When Ni6TlAlN2 in P4/mmm, #123 is calculated with r²SCAN, the E_f is -0.11 eV/atom.

When Y4P3N in Pm-3m is calculated with GGA-PBE, the E_f is -1.46 eV/atom.